First-principles data

Rh(PF3) adsorbed on the Rh(100) surface / rev-vdW-DF2 (remark: a ligand is bound by another atom than usual) / shortest bond from adsorbate Rh to surface Rh: 2.49 Å / shortest bond from adsorbate P to surface Rh: 2.27 Å / longest F-P bond length within the adsorbate: 1.70 Å / Rh-F bond length within the adsorbate: 2.39 Å